BSE on r2SCAN run on Zn2TaN3 [Cmc21], element: N, site: N1 finished: BSE core-exciton binding energy of the first N K-edge peak = -1.3 eV, N K-edge linear dichroism = 3.40 Mb